Calculated properties

trigonal Ni$_2$HgBr$_6$ [#162] by r2SCAN+U+rVV10 => m*$_{DOS}$ (electrons) 19 m0, N$_C$ (300 K) 2.2e+21 cm^-3, separation between the lowest conduction band and the next one of the same spin 0.00 eV, hole effective mass m$_p$* 1.5 m0, density-of-states mass m$_d$* for holes 6.0 m0, effective DOS N$_v$ (T = 300 K) 3.7e+20 cm^-3